crystal & space group & case & method & remark & result \\
\hline
HfMoP2 & No. 44 & (0 1 0) face, d_slab = 6.8 Å & DFT-PBE & - & density of states within about 0.2 eV of the Fermi level 0.670 states/eV per atom \\
LaCu2 & No. 191 & La-site Y (YLa), substituted fraction x = 1/12 & DFT-PBEsol & - & substitution energy -0.12 eV \\
NaBiSe2 & No. 227 & (0 0 1) face, d_slab = 9.1 Å & DFT (LDA) & - & electron affinity 3.83 eV \\
SnSb2Se2Te2 & No. 160 & 2D sheet, 1 ML & r2SCAN+rVV10 & doubtful & ionization potential 4.72 eV \\
ordered ZnSe0.5S0.5 & No. 156 & (11-20) face, d_slab = 9.7 Å & PBE0+D3(BJ)-ATM & - & ionization potential 6.84 eV \\
rock-salt ScN & - & (0 0 1) face, d_slab = 17.9 Å & DFT-PBE & doubtful: it includes the strain energy of another functional's geometry & surface energy 1.14 J/m² \\
NiO & No. 225 & (0 0 1) face, d_slab = 8.4 Å & RPBE & not the ground state & density of states within about 0.2 eV of the Fermi level 0.425 states/eV per atom; spin polarisation near the Fermi level -2.42 %; largest spin moment on one atom 1.549 μB \\
ordered Mg0.25Zn0.75S0.75Te0.25 & No. 156 & - & DFT (LDA) & - & calculated widest gap near the Fermi level 0.463 eV; calculated gap between filled and empty levels 0.463 eV \\
Ge2Sc2Te5 & P-3m1 & neutral Te vacancy (next to 3 Ge and 3 Sc), 36-atom cell, from the pure elements & PET-OMAD-S (machine-learned potential) & doubtful: it includes the strain energy of another functional's geometry & defect formation energy 2.30 eV \\
CuPt-ordered GaAlAs2 & R3m & (11-20) surface, 6.0 Å film & HSE06@PBE & - & calculated band gap 0.82 eV \\
cubic VFeSb & - & - & SevenNet-0 (machine-learned potential) & - & shear modulus (Hill average) 16.52 GPa; Young's modulus (Hill average) 47.39 GPa; elastic constant C11 171.1 GPa; elastic constant C12 94.56 GPa; elastic constant C44 8.65 GPa; Poisson's ratio (Hill average) 0.434 \\
MgZnO2 & P4/mmm & neutral O vacancy (next to 2 Mg and 4 Zn), 32-atom cell, from the pure elements & DFT-PBEsol & - & defect formation energy 4.77 eV \\